columbite-type magnesium metaniobate(010) slab by band alignment (HSE06, as a correction to r2SCAN) (remark: about 0.7 eV more on a face of like energy) → conduction-band discontinuity ΔE$_C$ relative to cubic SiC at the HSE06 level 1.13 eV
Be$_5$Te$_3$Se$_2$ [C2] by r²SCAN → volume per atom 20.4 Å³/atom
Sc$_6$Ga$_2$N [Fm$\bar{3}$m] by r²SCAN → incompressibility 85 GPa
Tb2NiAs2 [P63/mmc], interstitial H by r²SCAN (remark: 4f moments left out) → interstitial hydrogen binding energy 0.02 eV, relaxation volume Ω$_{rel}$ of an interstitial hydrogen atom 1.8 Å3, change in total magnetization of the cell upon insertion of one H atom 0.00 μB
Y3InC [Pm-3m], (210) surface by r2SCAN+rVV10 → work function Φ 3.08 eV
CaAs2S2F4 [I4/mmm], (105) surface by r²SCAN (remark: perhaps lowered by a distortion) → E$_{surf}$ 0.09 J m-2
NbNiSi [Pnma] by r²SCAN → shear modulus μ 105 GPa, Young's modulus 272 GPa
TiNbMo [Fmm2] by r²SCAN → formation energy -0.03 eV atom⁻¹